[HSE06] AuSb (space group Fm-3m): average volume per atom = 23.0 Å3/atom
[GFN1-xTB (tight binding)] InB3N2As2 (space group Amm2) (remark: doubtful: it relaxed to a cell whose proportions differ from the given one's by over 8%): average volume per atom = 14.2 Å3/atom